Computed values

Crystal  Case  Method  Remark  Result
3C-SiC:As (F-43m, [As] = 1.8×10²¹ cm⁻³, 3.7% of C sites)  non-SOC calculation, ordered array of neutral impurities, host at its undoped r2SCAN lattice constants  LAK on r2SCAN geometries  not checked against measurements  rigid-band Fermi level above the CBM of the pristine host at the same electron density 0.694 eV; N(E_F) of the undoped host with rigid bands filled to the same electron concentration 4.4e+21 per eV per cm³
GaN:Si (P6_3mc, N_Si = 6.1×10²⁰ cm⁻³, substitutional on 1.39% of the Ga sublattice)  non-SOC calculation, ordered array of neutral impurities, host at its undoped r2SCAN lattice constants  r²SCAN  not checked against measurements  Fermi level position above the CBM (pristine host, same electron density, compensating jellium) 0.970 eV
bulk GaAs (F-43m) in which Te substitutes for 6.25% of the As (N_Te = 1.4×10²¹ cm⁻³)  non-SOC calculation, ordered array of neutral impurities, host at its undoped r2SCAN lattice constants  HSE06 on r2SCAN geometries  not checked against measurements; the sampled k-points may miss some valleys  Fermi level position above the CBM (pristine host, same electron density, compensating jellium) 0.833 eV
β-Ga2O3 (space group C2/m) doped with 6.3×10²⁰ cm⁻³ H substituting for 1.11% of the O  periodic supercell, dopant charge state q = 0, site next to 3 Ga (1 on tetrahedral sites), undoped r2SCAN cell parameters, site point group m, SOC not included  LAK on r2SCAN geometries  not checked against measurements; another form is close in energy, and other methods may prefer it  rigid-band Fermi level above the CBM of the pristine host at the same electron density 0.820 eV; N(E_F) of the undoped host with rigid bands filled to the same electron concentration 1.4e+21 per eV per cm³
SiGe (F-43m) with P on 0.926% of the Ge sites (2.2×10²⁰ cm⁻³)  ordered alloy, periodic array of neutral dopants, at the undoped r2SCAN lattice, no spin-orbit coupling  TASK on r2SCAN geometries  not checked against measurements  Fermi level position above the CBM (pristine host, same electron density, compensating jellium) 0.103 eV
bulk GaAs (F-43m) in which Si substitutes for 6.25% of the Ga (N_Si = 1.4×10²¹ cm⁻³)  non-SOC calculation, ordered array of neutral impurities, host at its undoped r2SCAN lattice constants  r²SCAN  not checked against measurements; the sampled k-points may miss some valleys  E_F − E_C 0.859 eV
2H-MoSe2 (P63/mmc) containing 2.0×10²¹ cm⁻³ substitutional Re_Mo defects (12.5% of Mo sites)  periodically doped bulk layered solid, neutral dopants, cell held at the pristine r2SCAN+rVV10 size and shape, no spin-orbit interaction  TASK on r2SCAN+rVV10 geometries  not checked against measurements  rigid-band Fermi level above the CBM of the pristine host at the same electron density 0.162 eV; N(E_F) of the undoped host with rigid bands filled to the same electron concentration 2e+22 per eV per cm³
ZnO (P63mc) at a doping level of 2.6×10²¹ cm⁻³ (6.25% substitution of O by F)  non-SOC calculation, ordered array of neutral impurities, host at its undoped r2SCAN lattice constants  TASK on r2SCAN geometries  not checked against measurements  rigid-band Fermi level above the CBM of the pristine host at the same electron density 1.711 eV; N(E_F) of the undoped host with rigid bands filled to the same electron concentration 3.2e+21 per eV per cm³
InGaZnO4 (R3m) with Sn on 6.25% of the In sites (7.7×10²⁰ cm⁻³)  crystal with Ga and Zn in separate layers, periodic array of neutral dopants, at the undoped r2SCAN lattice, no spin-orbit coupling  r²SCAN  not checked against measurements  Fermi level position above the CBM (pristine host, same electron density, compensating jellium) 1.003 eV
tetragonal SnO2 (P42/mnm) with 3.12% of the O atoms replaced by F (1.7×10²¹ cm⁻³)  non-SOC calculation, ordered array of neutral impurities, host at its undoped r2SCAN lattice constants  LAK on r2SCAN geometries  not checked against measurements  Fermi level position above the CBM (pristine host, same electron density, compensating jellium) 1.542 eV
4H-SiC:As (P63mc, 0.781% of Si sites, [As] = 3.8×10²⁰ cm⁻³)  ordered neutral k-site dopants, 4 C neighbors, undoped-host lattice (r2SCAN), site sym. 3m, w/o SOC  r²SCAN  not checked against measurements; another form is close in energy, and other methods may prefer it  Fermi level position above the CBM (pristine host, same electron density, compensating jellium) 0.212 eV
GaN:Sn (P6_3mc, N_Sn = 9.2×10²⁰ cm⁻³, substitutional on 2.08% of the Ga sublattice)  non-SOC calculation, ordered array of neutral impurities, host at its undoped r2SCAN lattice constants  TASK on r2SCAN geometries  not checked against measurements  E_F − E_C 1.056 eV
ZnO:In (P6_3mc, N_In = 8.8×10²⁰ cm⁻³, substitutional on 2.08% of the Zn sublattice)  non-SOC calculation, ordered array of neutral impurities, host at its undoped r2SCAN lattice constants  r²SCAN  not checked against measurements  Fermi level position above the CBM (pristine host, same electron density, compensating jellium) 1.064 eV
R3m InGaZnO4 with 25% of the Ga atoms replaced by Zr (3.1×10²¹ cm⁻³)  layered Ga/Zn ordering, periodically repeated neutral impurities, r2SCAN lattice of the pure host crystal, spin-orbit coupling not included  r²SCAN  not checked against measurements  Fermi level position above the CBM (pristine host, same electron density, compensating jellium) 1.997 eV
β-Ga2O3 (space group C2/m) doped with 9.5×10²⁰ cm⁻³ Si substituting for 2.5% of the Ga  ordered array of neutral impurities, 4 nearest-neighbor O, pure host's r2SCAN lattice, spin-orbit coupling neglected  LAK on r2SCAN geometries  not checked against measurements  Fermi level position above the CBM (pristine host, same electron density, compensating jellium) 1.026 eV
Te-substituted 3C-SiC (F-43m, 1.56% of the C sublattice, dopant concentration 7.6×10²⁰ cm⁻³)  non-SOC calculation, ordered array of neutral impurities, host at its undoped r2SCAN lattice constants  r²SCAN  not checked against measurements  rigid-band Fermi level above the CBM of the pristine host at the same electron density 0.643 eV; N(E_F) of the undoped host with rigid bands filled to the same electron concentration 4e+21 per eV per cm³
cubic In2O3 (space group Ia-3) in which H replaces 2.08% of the O atoms (9.5×10²⁰ cm⁻³)  non-SOC calculation, ordered array of neutral impurities, host at its undoped r2SCAN lattice constants  r²SCAN  not checked against measurements  E_F − E_C 1.013 eV
InGaZnO4 (R3m) with Ti on 4% of the Ga sites (4.9×10²⁰ cm⁻³)  crystal with Ga and Zn in separate layers, periodic array of neutral dopants, at the undoped r2SCAN lattice, no spin-orbit coupling  r²SCAN  not checked against measurements  E_F − E_C 0.771 eV
In2O3:W (Ia-3, 6.25% of In sites, [W] = 1.9×10²¹ cm⁻³)  periodic supercell, dopant charge state q = 0, site next to 6 O, undoped r2SCAN cell parameters, site point group 2, SOC not included  TASK on r2SCAN geometries  not checked against measurements; another form is close in energy, and other methods may prefer it  Fermi level position above the CBM (pristine host, same electron density, compensating jellium) 1.611 eV
Sb-substituted 3C-SiC (F-43m, 1.56% of the C sublattice, dopant concentration 7.6×10²⁰ cm⁻³)  non-SOC calculation, ordered array of neutral impurities, host at its undoped r2SCAN lattice constants  TASK on r2SCAN geometries  not checked against measurements; the Fermi level is uncertain  E_F − E_C 0.379 eV
heavily bromine-doped β-Ga2O3 (C2/m) with dopants occupying 2.78% of the oxygen sites (1.6×10²¹ atoms/cm³)  periodic array of neutral dopants, site beside 3 Ga (1 of them tetrahedral), at the undoped r2SCAN lattice, no spin-orbit coupling  r²SCAN  not checked against measurements; forms that distort the whole host were lower  rigid-band Fermi level above the CBM of the pristine host at the same electron density 1.358 eV; N(E_F) of the undoped host with rigid bands filled to the same electron concentration 2.3e+21 per eV per cm³
ZnO (P63mc) at a doping level of 2.6×10²¹ cm⁻³ (6.25% substitution of Zn by Lu)  non-SOC calculation, ordered array of neutral impurities, host at its undoped r2SCAN lattice constants  HSE06 on r2SCAN geometries  not checked against measurements  rigid-band Fermi level above the CBM of the pristine host at the same electron density 1.760 eV; N(E_F) of the undoped host with rigid bands filled to the same electron concentration 3.1e+21 per eV per cm³
InAs (space group F-43m) doped with 2.8×10²⁰ cm⁻³ Sn occupying 1.56% of the In sublattice  neutral dopants in a periodic supercell, lattice constants fixed at the undoped r2SCAN+rVV10 values, without SOC  r²SCAN  not checked against measurements  rigid-band Fermi level above the CBM of the pristine host at the same electron density 1.201 eV; N(E_F) of the undoped host with rigid bands filled to the same electron concentration 1.8e+21 per eV per cm³
SiGe (space group F-43m) doped with 2.2×10²⁰ cm⁻³ Bi occupying 0.926% of the Ge sublattice  ordered alloy, periodic dopants in charge state q = 0, undoped lattice parameters from r2SCAN, w/o SOC  r²SCAN  not checked against measurements  E_F − E_C 0.104 eV
In2O3:Cl (Ia-3, 4.17% of O sites, [Cl] = 1.9×10²¹ cm⁻³)  non-SOC calculation, ordered array of neutral impurities, host at its undoped r2SCAN lattice constants  r²SCAN  not checked against measurements  Fermi level position above the CBM (pristine host, same electron density, compensating jellium) 1.702 eV
R3m InGaZnO4 with 25% of the Ga atoms replaced by Ce (3.1×10²¹ cm⁻³)  layered Ga/Zn ordering, periodically repeated neutral impurities, r2SCAN lattice of the pure host crystal, spin-orbit coupling not included  TASK on r2SCAN geometries  not checked against measurements; dopant states pin the Fermi level, so the carrier count is an estimate  rigid-band Fermi level above the CBM of the pristine host at the same electron density 0.662 eV; N(E_F) of the undoped host with rigid bands filled to the same electron concentration 1.1e+21 per eV per cm³
R3m InGaZnO4 with 11.1% of the In atoms replaced by Si (1.4×10²¹ cm⁻³)  layered Ga/Zn ordering, periodically repeated neutral impurities, r2SCAN lattice of the pure host crystal, spin-orbit coupling not included  TASK on r2SCAN geometries  not checked against measurements  E_F − E_C 1.242 eV
β-Ga2O3 (C2/m) with Ta on 1.67% of the Ga sites (6.3×10²⁰ cm⁻³)  periodic array of neutral dopants, site beside 6 O, at the undoped r2SCAN lattice, no spin-orbit coupling  LAK on r2SCAN geometries  not checked against measurements  E_F − E_C 0.855 eV
tetragonal SnO2 (P42/mnm) with 6.25% of the Sn atoms replaced by Ta (1.7×10²¹ cm⁻³)  non-SOC calculation, ordered array of neutral impurities, host at its undoped r2SCAN lattice constants  LAK on r2SCAN geometries  not checked against measurements; dopant states pin the Fermi level, so the carrier count is an estimate  rigid-band Fermi level above the CBM of the pristine host at the same electron density 1.346 eV; N(E_F) of the undoped host with rigid bands filled to the same electron concentration 1.9e+21 per eV per cm³
hexagonal SiC (4H, P6₃mc) with 1.3×10²¹ P atoms/cm³ occupying 2.78% of the C positions  ordered array of neutral impurities on hexagonal (h) sites, 4 nearest-neighbor Si, pure host's r2SCAN lattice, local symmetry 3m, spin-orbit coupling neglected  LAK on r2SCAN geometries  not checked against measurements; another form is close in energy, and other methods may prefer it  E_F − E_C 0.329 eV
Si3Ge (P-4m2) with a substitutional Bi concentration of 7.5×10²⁰/cm³ (2.08% of Si lattice sites)  ordered alloy, periodic array of neutral dopants, site beside 2 Si and 2 Ge, at the undoped r2SCAN lattice, site symmetry mm2, no spin-orbit coupling  HSE06 on r2SCAN geometries  not checked against measurements; another form is close in energy, and other methods may prefer it; the sampled k-points may miss some valleys  Fermi level position above the CBM (pristine host, same electron density, compensating jellium) 0.409 eV
Si (Fd-3m) with Sb on 1.85% of the Si sites (9.2×10²⁰ cm⁻³)  periodic array of neutral dopants, at the undoped r2SCAN lattice, no spin-orbit coupling  r²SCAN  not checked against measurements  rigid-band Fermi level above the CBM of the pristine host at the same electron density 0.260 eV; N(E_F) of the undoped host with rigid bands filled to the same electron concentration 6.4e+21 per eV per cm³